Simulation summary

When Mo1 O9 W2 in P-3m1, #164 is calculated with MACE-MPA-0 (machine-learned potential) (remark: doubtful: the cell and its end members may not have kept one structure), the energy relative to the composition-weighted average of WO3 and MoO3 in their Pm-3m forms is 0.109 meV/atom. We ran DFT (PBEsol) on Mo3 O12 W1 in Im-3m, #229 (remark: doubtful: it includes the strain energy of another functional's geometry) and found that its energy relative to the composition-weighted average of WO3 and MoO3 in their Pm-3m forms is 2.625 meV/atom. When MoWO6 in P4/mmm is calculated with CHGNet 0.3.0 (machine-learned potential), the energy relative to the composition-weighted average of WO3 and MoO3 in their Pm-3m forms is -5.632 meV/atom.